{"compound": "(0001) MgSb2Te4 surface", "space_group": "R-3m", "method": "the study of adsorption in HSE06+D4 (starting from r²SCAN+rVV10's structures)", "E_ads of CO (HSE06+D4) [eV]": -0.10}
{"compound": "Bi2Pt2O7 pyrochlore", "method": "r2SCAN meta-GGA", "crystallographic density Dx [g cm⁻³]": 10.79, "signed distance to the hull of all other phases (positive above) [meV per atom]": 11, "crystal binding energy relative to isolated atoms [eV per atom]": 4.23}
{"compound": "BaAg3Sb2", "space_group": "C2/m", "method": "r²SCAN+rVV10", "total magnetic moment per atom [Bohr magnetons per atom]": 0.0}
{"compound": "ordered Mg0.2Cd0.8Te", "space_group": "I-4", "method": "r2SCAN meta-GGA", "formation energy [eV per atom]": -0.7}
{"compound": "PrIrI", "space_group": "P-3m1", "method": "r²SCAN+rVV10", "B0 [GPa]": 42}
{"compound": "Pt4Sn5", "space_group": "P6_3/mmc", "method": "r²SCAN+rVV10", "crystallographic density Dx [g cm⁻³]": 12.19, "signed distance to the hull of all other phases (positive above) [meV per atom]": 16, "crystal binding energy relative to isolated atoms [eV per atom]": 5.20, "electronic DOS g(EF) [per eV per atom]": 0.30}
{"compound": "CaAg2Zn3", "space_group": "P6/mmm", "method": "r2SCAN meta-GGA", "total magnetic moment per atom [Bohr magnetons per atom]": 0.0}
{"compound": "LaY15Pt16P16", "space_group": "Fmm2", "method": "r2SCAN meta-GGA", "formation energy [eV per atom]": -1.5}
{"compound": "MgRuP", "space_group": "Pnma", "method": "r2SCAN meta-GGA", "average volume per atom [Å³ per atom]": 15}
{"compound": "Ti2VO5", "space_group": "C2/c", "method": "a learned potential, on slabs that it relaxed and DFT didn't", "area-weighted surface energy of the Wulff shape (MLIP-relaxed slabs, no DFT relaxation) [J m⁻²]": 1.57, "area fraction of the dominant facet family in the Wulff shape (MLIP-relaxed slabs, no DFT relaxation) [%]": 17, "flatness of the Wulff construction from slabs optimized with a machine-learned interatomic potential and not with DFT": 1.069, "elongation of the Wulff construction from slabs optimized with a machine learning interatomic potential but not with DFT": 1.06, "ECS sphericity from MLFF-relaxed slabs without DFT relaxation": 0.95}
{"compound": "MgNiO2", "space_group": "P4/mmm", "method": "r²SCAN+U", "shear modulus G [GPa]": 124, "E-modulus [GPa]": 305}
{"compound": "(10-12) BaAgP surface", "space_group": "P6_3/mmc", "method": "RPBE", "ΔE_C (RPBE) [eV]": 4.03}
{"compound": "Mn7Sb10O18I8", "space_group": "P-1", "method": "r²SCAN+U+rVV10", "formation energy [eV per atom]": -1.4}
{"compound": "SrGe7P10", "space_group": "P1", "method": "r2SCAN meta-GGA", "high-frequency dielectric constant ε∞ (r2SCAN)": 11.82}
{"compound": "HfAgGa2", "space_group": "P4/mmm", "method": "r2SCAN meta-GGA", "average volume per atom [Å³ per atom]": 17}
{"compound": "V2Mo13", "space_group": "P-1", "method": "r2SCAN meta-GGA", "average volume per atom [Å³ per atom]": 15}
{"compound": "Zr2Mo2C3", "space_group": "C2/m", "method": "r2SCAN meta-GGA", "total magnetic moment per atom [Bohr magnetons per atom]": 0.0}
{"compound": "Lu7YTa8O32", "space_group": "C2", "method": "r²SCANh", "crystallographic density Dx [g cm⁻³]": 9.52, "signed distance to the hull of all other phases (positive above) [meV per atom]": 0}
{"compound": "(10-11) H-phase Ti2AlC surface", "method": "r2SCAN meta-GGA", "surface energy per unit area [J m⁻²]": 2.3}
{"compound": "Sc2Rh3Sn", "space_group": "P-3m1", "method": "r²SCAN+rVV10", "remark": "80% if the elements aren't told apart", "area fraction of the dominant facet family in the Wulff shape [%]": 40}
{"compound": "ZrTeS", "space_group": "P-3m1", "method": "r²SCAN+rVV10", "formation energy [eV per atom]": -1.4}
{"compound": "Fe5Ni6Si", "space_group": "C2/m", "method": "r2SCAN meta-GGA", "total magnetic moment per atom [Bohr magnetons per atom]": 1.5}
{"compound": "Y2AsO", "space_group": "Pmmn", "method": "r2SCAN meta-GGA", "formation energy [eV per atom]": -2.5}
{"compound": "ZrTe2Br2", "space_group": "C2/m", "method": "HSE06+D3", "average volume per atom [Å³ per atom]": 29}
{"compound": "ZrZnAl2", "space_group": "P4/mmm", "method": "r²SCAN+rVV10", "B0 [GPa]": 114}
{"compound": "Sr15Cu8ZnIr8O48", "space_group": "P1", "method": "r²SCAN+U", "crystallographic density Dx [g cm⁻³]": 7.07, "signed distance to the hull of all other phases (positive above) [meV per atom]": 23}
{"compound": "SbTe2F6", "space_group": "P-1", "method": "r²SCAN+rVV10", "crystallographic density Dx [g cm⁻³]": 4.78, "signed distance to the hull of all other phases (positive above) [meV per atom]": 62, "crystal binding energy relative to isolated atoms [eV per atom]": 3.46}
{"compound": "ordered NiGe0.125Si0.875", "space_group": "P-1", "system": "neutral vacancy on the nickel sublattice (VNi)", "method": "r2SCAN meta-GGA", "net moment change per monovacancy (ΔM_vac) [μB]": 0.00}
{"compound": "HfZrAs", "space_group": "Pnma", "method": "r2SCAN meta-GGA", "total magnetic moment per atom [Bohr magnetons per atom]": 0.0}
{"compound": "Mn3Ru13", "space_group": "Amm2", "method": "r2SCAN meta-GGA", "shear modulus G [GPa]": 153, "E-modulus [GPa]": 382}
{"compound": "mullite-type Bi2Ga4O9", "method": "DFT (PBEsol)", "weighted surface energy of the Wulff shape [J m⁻²]": 0.822, "area fraction of the dominant facet family in the Wulff shape [%]": 29, "Wulff shape flatness": 1.07, "crystal elongation from the Wulff construction": 1.15, "sphericity of the equilibrium crystal shape": 0.89, "ΔEf (5 nm particle) [eV per atom]": -1.626}
{"compound": "Na2ZnSe2", "space_group": "Ibam", "method": "r²SCAN+rVV10", "average volume per atom [Å³ per atom]": 23}